Simulation summary

Bi_Ge in tetragonal WGe2 in No. 139 (1 out of 18) was studied in r2SCAN, where its substitutional energy equals 2.72 eV.